DFT results

single interstitial Mg atom in a-CaMgSi2O6, charge +1, Fermi level at mid-gap, mean over cells' lowest sites | PBEsol on r2SCAN geometries (remark: not checked against measurements; a learned potential made the glass; charge or spin leaves the guest in some cells) | heat of solution relative to bulk Mg: -0.75 eV | solution energy relative to an isolated Mg atom: -2.47 eV
VSi2 in No. 180, one P atom captured by the Si monovacancy, P next to 5 V and 9 Si, including the vacancy's formation, P taken from PH3 with release of H2, removed Si referred to the pure element | PBEsol on rescaled r2SCAN geometries (remark: not checked against measurements) | heat of solution without zero-point correction: -0.19 eV | E_sol incl. r2SCAN ZPE: -0.37 eV
Ni3Al in No. 221, one N atom captured by the Ni monovacancy, N next to 5 Ni, including the vacancy's formation, N taken from N2 gas, removed Ni referred to the pure element | PBEsol on rescaled r2SCAN geometries (remark: not checked against measurements; run without spin, though r2SCAN would give the crystal moments) | heat of solution without zero-point correction: 0.71 eV | E_sol incl. r2SCAN ZPE: 0.75 eV
Hf2Si2O5N2 in non-crystalline form, one triplet O2 molecule, at one cell's lowest site, centred 2.42 Å from the nearest atom of the undisturbed glass, closest contact O to Hf 2.28 Å | PBE0-D3(BJ) on r2SCAN+rVV10 geometries (remark: not checked against measurements; a learned potential made the glass; the search can miss sites where the gas takes an electron or reacts; the gas is partly an ion, which semilocal DFT favours; some of the gas's spin passes to the glass) | solution energy E_sol (gas-phase reference, negative = bound): 0.10 eV
TiC in No. 225, substitutional Ge on the Ti site (GeTi) | optB86b-vdW on r2SCAN geometries (remark: not checked against measurements) | dissolution energy of Ge with elemental bulk Ge and Ti as reference states: 6.11 eV
Ta2C in No. 164, In interstitial (In_i) | optB86b-vdW on r2SCAN geometries (remark: not checked against measurements; it pushes an atom of C off its site) | heat of solution of In from bulk indium: 8.37 eV
an extra Ga atom in amorphous Ru72B28, relaxed from the largest voids, mean over sites | r2SCAN (remark: not checked against measurements; a learned potential made the glass) | heat of solution relative to bulk Ga: 0.10 eV
Ti2AlN in P63/mmc, Zn on N's site | r2SCAN (remark: not checked against measurements) | solution energy of Zn relative to bulk Zn and N2: 7.74 eV